DFT results

formula & symmetry & method & DOS within ~0.2 eV of E$_F$ [states/eV per atom] \\
\hline
monoclinic V$_3$NbSi$_3$Ge & Pm & DFT-PBE & 0.560 \\